Calculated properties

A N atom occupying an O lattice site in α-quartz SiO$_{2}$ in P3$_{2}$21 was studied in DD-RSH-CAM (remark: this method missed its lab check on levels), where its zero-phonon transition energy for hole capture by the q = -1 defect equals 6.03 eV, its Franck–Condon shift for hole capture at charge -1 equals 1.39 eV, its mean energy of the phonons coupled to hole capture by a centre of charge -1 equals 114 meV, its lower bound on the electron–phonon coupling strength (Huang–Rhys S) for hole capture at defect charge -1 equals 12.1, its classical activation energy for non-radiative capture of a hole by the defect with charge -1 equals 3.89 eV and its emission peak energy for radiative hole capture in charge state -1 equals 4.64 eV.